With DFT (LDA), we obtain for KNaZn3O4 (Cm) a calculated bandgap of 1.18 eV.
With DFT (r2SCAN), we obtain for La2Ni4CuSi3 (P-4m2) ((110)-plane biaxial strain: -1%) a calculated bandgap of 0.00 eV.
Calculations on Bi2S2Te (Immm) with rSCAN yield a calculated bandgap of 1.02 eV.
With hybrid DFT (HSE06), we obtain for AgZnCdTlS4 (C2) a calculated bandgap of 1.43 eV.
With DFT-PBEsol, we obtain for Co4Cu3 (I4/mmm) (on the lattice of Co4Pt3) a calculated bandgap of 0.00 eV.
With vdW-DF-C09, we obtain for C4H6Cl10Ge4 (P-1) a calculated bandgap of 4.08 eV.
Calculations on ScV2 (P6/mmm) (ε_biax = +3% in the (0001) plane, all other strains zero) with optPBE-vdW yield a calculated bandgap of 0.00 eV.
With HSE06+D3(BJ), we obtain for Bi4P4Se8TeS3 (Pm) a calculated bandgap of 0.29 eV.
Calculations on In6TeSe2S3 (P3m1) (-2% strain applied along the [11-20] axis) with revPBE0 (remark: doubtful) yield a calculated bandgap of 1.26 eV.
Calculations on Ti8CoZn3 (P4/mmm) (strained +4.5% in shear between [110] and [001]) with DFT-PBEsol yield a calculated bandgap of 0.00 eV.
Calculations on Pb2Cd4Se3Te3 (Cm) with DFT-PBEsol yield a calculated bandgap of 0.74 eV.
With GFN1-xTB (tight binding), we obtain for TaWMo2Se8 (Imm2) a calculated bandgap of 0.00 eV.
With HSEsol, we obtain for K3Ag2AuAs2 (C2/m) (-1.2% biaxial strain in the (001) plane) a calculated bandgap of 1.39 eV.
Calculations on Pd5AuBi4 (Immm) (strained +0.75% in shear between [010] and [001]) with DFT (r2SCAN) yield a calculated bandgap of 0.00 eV.
With hybrid DFT (HSE06), we obtain for LuCu6S8 (Fm-3m) a calculated bandgap of 0.00 eV.
Calculations on NbW2Mo8 (C2/m) (+2.4% biaxial strain in the (001) plane) with DFT (r2SCAN) yield a calculated bandgap of 0.00 eV.